Simulation summary

orthorhombic Nb<sub>2</sub>Rh<sub>3</sub> [#71]
functional: PET-MAD-S 1.6 (machine-learned potential)
bulk modulus B<sub>0</sub>: 206 GPa

rhombohedral Ta<sub>2</sub>W<sub>3</sub>Mo<sub>2</sub> [#166], +2% biaxial strain parallel to (0001)
functional: DFT-r2SCAN
strain perpendicular to the (0001) plane: -1.933 %

orthorhombic TlVF<sub>8</sub> [#38], +2% strain along [001], no Poisson relaxation
functional: DFT-PBEsol
strain energy per atom: 0.447 meV/atom
σ<sub>uniaxial</sub> (tensile > 0): 1.419 GPa

Hf3Mn2Pd [P4/mmm], -1% biaxial strain in the (110) plane
functional: SevenNet-0 (machine-learned potential)
strain energy per atom: 1.780 meV/atom
mean in-plane stress (negative in compression): -1.736 GPa

Cr3Pt4Cu [P4/mmm]
functional: DFT-PBEsol
remark: not the ground state; doubtful: a reported test of magnetic order or of stability may not show what is said of it
largest single-site spin moment (m<sub>max</sub>): 0.688 μ_B

cubic Sr<sub>2</sub>LuFeO<sub>6</sub> [#225], under biaxial strain of +2% in the (001) plane, other dimensions fixed
functional: PBEsol+DMFT
remark: not the ground state
largest paramagnetic-state d-shell local moment at long times: 2.944 μ_B
max. d-shell μ<sub>inst</sub>: 3.197 μ_B

tetragonal BaSrFe<sub>2</sub>O<sub>6</sub> [#123]
functional: DFT-r2SCAN
enthalpy of formation: -2.3 eV per atom

rhombohedral ZrTa<sub>3</sub>O<sub>6</sub> [#148]
functional: DFT-r2SCAN
enthalpy of formation: -2.9 eV per atom

orthorhombic Ba<sub>2</sub>Ca<sub>2</sub>ZnCu [#38]
functional: DFT-HSE06
mean density of states in a window of roughly ±0.2 eV centred on E<sub>F</sub>: 0.730 states/eV per atom

tetragonal Fe<sub>4</sub>Ir [#87]
functional: DFT-PBEsol
mean density of states in a window of roughly ±0.2 eV centred on E<sub>F</sub>: 0.961 states/eV per atom
electron spin polarization in an energy window around E<sub>F</sub>: 3.35 %
largest single-site spin moment (m<sub>max</sub>): 2.425 μ_B
orbital contribution to the magnetic moment of the most magnetic element: 0.089 μ_B

W2Re2S7Te [Pm]
functional: DFT (LDA)
mean density of states in a window of roughly ±0.4 eV centred on E<sub>F</sub>: 0.441 states/eV per atom

rhombohedral Ca<sub>2</sub>OsBiO<sub>6</sub> [#148]
functional: DFT-r2SCAN
remark: doubtful
hole effective mass m<sub>h</sub>* harmonically averaged over directions: 1.853 m_0